Computed values

CdY2O4 (space group Cmcm) by DFT-r2SCAN → lowest optical-branch frequency at the BZ center (negative for an imaginary mode) -46.31 cm-1, average high-frequency dielectric constant 4.317, direction-averaged n(0) 2.078
CdBe7S5Se3 (space group P3m1) by DFT-r2SCAN → lowest optical-branch frequency at the BZ center (negative for an imaginary mode) 38.56 cm-1
CaPdNiP$_{2}$ (space group I$\bar{4}$m2, #119) by DFT-r2SCAN → lowest optical-branch frequency at the BZ center (negative for an imaginary mode) 103.8 cm-1
MnPdNi$_{10}$ (space group C2/m, #12) by MACE-MPA-0 (machine-learned potential) → lowest optical-branch frequency at the BZ center (negative for an imaginary mode) 109.0 cm-1